Pb2SnSTe2 in P3m1, at 3 GPa | DFT-LDA | average volume per atom 27.4 Å3/atom
CdI2-type silicon(IV) sulfide, uniaxial strain ε = +0.5% along [11-20] | rVV10 | min. optical phonon freq. at Γ (imag. as negative) 220.7 cm⁻¹
ZnCd2HgS4 in P-42m | GGA-PBEsol (remark: doubtful) | static dielectric constant κ 12.2
RhPtCu2Te8 in C2/m | r²SCAN | density of states within about 0.4 eV of the Fermi energy 0.391 states/eV per atom | highest Γ-point phonon frequency of the simulation cell 208.1 cm⁻¹ | mixing enthalpy with respect to P2/m PtCuTe4 and P2/m RhCuTe4 0.462 meV per atom
ordered CdSe0.5Te0.5 in Pmmn | GGA-PBEsol | formation enthalpy -0.33 eV per atom
Sc5Ga3N8 in P4mm, on the lattice of Sc5Al3N8 | SG4 | computed minimum direct band gap 0.197 eV
FrBe2BO3F2 in R32, +1% (0001) biaxial strain | BEEF-vdW | total energy per atom referenced to zero strain 1.658 meV per atom | average in-plane stress (tensile positive) 1.965 GPa
Mg3PtAu2 in P4/mmm | GGA-PBEsol | density of states within about 0.2 eV of the Fermi energy 0.294 states/eV per atom | Drude ħω_p (rms average over x, y and z) 7.497 eV | basal-plane Drude plasma energy ħω_p 7.773 eV | intraband plasma frequency ωp (E ∥ c) 6.913 eV | directionally averaged resistivity–mean free path product 9.887 10⁻¹⁶ Ω m² | ρλ figure of merit for basal-plane transport 9.019 10⁻¹⁶ Ω m²